Computed values

According to detailed balance with unit sticking on optB88-vdW//rev-vdW-DF2, Zn(C2H5)F(ads) on Rh(111) (remark: the same calculation in rev-vdW-DF2 missed its lab check on binding energies; some starts fell apart, so it may be short-lived) has a log10 of the rate constant for desorption in s⁻¹ at 200 °C of 1.8, a log10 of the rate constant for desorption in s⁻¹ at 300 °C of 4.3 and a log10 of the rate constant for desorption in s⁻¹ at 400 °C of 5.9.
According to detailed balance with unit sticking on RPBE//rev-vdW-DF2, MoF6(ads) on Mo(111) (remark: the same calculation in rev-vdW-DF2 missed its lab check on binding energies) has a log10 of the rate constant for desorption in s⁻¹ at 200 °C of -13.2, a log10 of the rate constant for desorption in s⁻¹ at 300 °C of -8.5 and a log10 of the rate constant for desorption in s⁻¹ at 400 °C of -5.2.
At the detailed balance with unit sticking on optB88-vdW//rev-vdW-DF2 level, SiF2(CH3)2(ads) on Ru(0001) (remark: the same calculation in rev-vdW-DF2 missed its lab check on binding energies) shows a log10 of the rate constant for desorption in s⁻¹ at 200 °C of 10.9, a log10 of the rate constant for desorption in s⁻¹ at 300 °C of 11.7 and a log10 of the rate constant for desorption in s⁻¹ at 400 °C of 12.2.
At the detailed balance with unit sticking on optB88-vdW//rev-vdW-DF2 level, SiH2I2 on the Si-terminated C49-TiSi2(021) surface (a < c < b) (remark: the same calculation in rev-vdW-DF2 missed its lab check on binding energies) shows a log10 of the rate constant for desorption in s⁻¹ at 200 °C of 11.1, a log10 of the rate constant for desorption in s⁻¹ at 300 °C of 12.0 and a log10 of the rate constant for desorption in s⁻¹ at 400 °C of 12.6.
At the detailed balance with unit sticking on optB88-vdW//rev-vdW-DF2 level, SiCl4(ads) on Ir(111) (remark: the same calculation in rev-vdW-DF2 missed its lab check on binding energies) shows a log10 of the rate constant for desorption in s⁻¹ at 200 °C of 10.0, a log10 of the rate constant for desorption in s⁻¹ at 300 °C of 10.9 and a log10 of the rate constant for desorption in s⁻¹ at 400 °C of 11.5.
At the detailed balance with unit sticking on optB88-vdW//rev-vdW-DF2 level, Hhfac adsorbed on Al-terminated θ-CuAl2(001) (Hhfac: hexafluoroacetylacetone (enol)) (remark: the same calculation in rev-vdW-DF2 missed its lab check on binding energies) shows a log10 of the rate constant for desorption in s⁻¹ at 200 °C of -15.4, a log10 of the rate constant for desorption in s⁻¹ at 300 °C of -9.3 and a log10 of the rate constant for desorption in s⁻¹ at 400 °C of -5.1.
According to detailed balance with unit sticking on r2SCAN+rVV10//rev-vdW-DF2, TiCl3 adsorbed on N/Ti-terminated TiN(100) (remark: the same calculation in rev-vdW-DF2 missed its lab check on binding energies) has a log10 of the rate constant for desorption in s⁻¹ at 200 °C of -19.2, a log10 of the rate constant for desorption in s⁻¹ at 300 °C of -12.7 and a log10 of the rate constant for desorption in s⁻¹ at 400 °C of -8.2.
According to detailed balance with unit sticking on rev-vdW-DF2, adsorbed AlCp(CH3CH(CH2)CH3)2 on the Al–Sc-terminated (111) surface of Al3Sc (remark: this method missed its lab check on binding energies) has a log10 of the rate constant for desorption in s⁻¹ at 200 °C of 2.9, a log10 of the rate constant for desorption in s⁻¹ at 300 °C of 5.8 and a log10 of the rate constant for desorption in s⁻¹ at 400 °C of 7.7.